First-principles data

| Formula | Space group | Case | Functional | Atomic volume [Å³/atom] |
|---|---|---|---|---|
| In2Al3As3P2 | Imm2 | at 8 GPa | CHGNet 0.3.0 (machine-learned potential) | 22 |
| Ti-Ta-In compound TiTaIn2 | P4/mmm | - | r2SCAN+rVV10 | 19 |
| Zr-Ti-Cu compound Zr4TiCu | P4/mmm | - | r2SCAN | 20 |
| Ta-Nb-Ru-Pt compound Ta2NbRu6Pt3 | C2/m | P = 2 GPa | SevenNet-0 (machine-learned potential) | 15 |